Calculated properties

AsBe$_{2}$CaP in I4mm, #107; TM; average volume per atom: 16.1 Å³/atom